{"compound": "HfTiSe4", "system": "sheet", "method": "mTASK", "IP [eV]": 5.59}
{"compound": "K2PdS2", "space_group": "Immm", "system": "(100) surface, 10.8 Å film", "method": "r²SCAN+D3(BJ)", "IP [eV]": 2.88}
{"compound": "(010) Mg1 O3 V1 surface", "space_group": "Cmcm", "system": "20.3 Å thick film", "method": "r²SCAN", "IP [eV]": 5.22}
{"compound": "Cu1 K1 Te1", "system": "thin (11-20)-oriented layer, with a thickness of about 11 Å, orientation given in the ordered crystal's own axes", "method": "LDA", "IP [eV]": 4.14}
{"compound": "(11-20) F6 Pd1 Zn1 surface", "space_group": "R-3", "system": "5.0 Å thick film", "method": "PBEsol", "IP [eV]": 8.43}
{"compound": "plumbous oxide", "space_group": "Pnma", "system": "nanosheet, 2L", "method": "r²SCAN+rVV10", "IP [eV]": 4.89}
{"compound": "(11-20) Br2 Ca1 Hg1 surface", "space_group": "R-3m", "system": "6.2 Å thick film", "method": "PBEsol", "IP [eV]": 5.43}
{"compound": "(100) Cr1 Cu1 O3 S1 Sr2 surface", "space_group": "P4/nmm", "system": "5.8 Å thick film", "method": "r²SCAN", "IP [eV]": 3.17}
{"compound": "Br1 Co1 Te1", "space_group": "C2/m", "system": "nanosheet, 3L", "method": "rVV10", "IP [eV]": 5.15}
{"compound": "(100) tricalcium dinitride surface", "space_group": "C2/m", "system": "12.1 Å thick film", "method": "EV93", "IP [eV]": 2.17}
{"compound": "(110) Cl1 O2 Sb1 Sr1 surface", "space_group": "P2_1/m", "system": "10.5 Å thick film", "method": "HSE06", "IP [eV]": 6.67}
{"compound": "(110) ordered Ba0.5Sr0.5Te surface", "space_group": "P4/mmm", "system": "13.6 Å thick film", "method": "PBEsol", "IP [eV]": 4.35}